Calculated properties

| Formula | Space group | Case | Functional | Computed band gap [eV] |
|---|---|---|---|---|
| hexagonal Sc4SnN2Se | P-6m2 | in the Sc4SnC2Se lattice | HISS | 0.00 |